Computed values

When Rb₂As₄O₇ (C2, No. 5) is calculated with r²SCAN, the formation energy from the elements is -1.5 eV atom⁻¹.